rev-vdW-DF2 gives H2* on Ru(0001) at an acac precoverage of 1.9 nm⁻² (1.59 nm² cell, acac: acetylacetonate) (remark: an adsorbed state may be short-lived) a shortest bond from adsorbate H to surface Ru of 1.74 Å and a H-H bond length within the adsorbate of 0.92 Å.